pristine AlN (10-10) facet, surface Al atom (bonded to 3 N, and to N of the adsorbate; 0.1 Å above the adsorbate-free surface's top heavy atom) beside intact adsorbed SiMe3(NHSiMe3), coverage 0.59 per nm²; r2SCAN on r2SCAN+rVV10 geometries (remark: at best metastable, as a reacted form is lower); Bader charge of Al (ground state): 2.40 e; Bader charge of Al (with the core hole, counting its charge): 2.64 e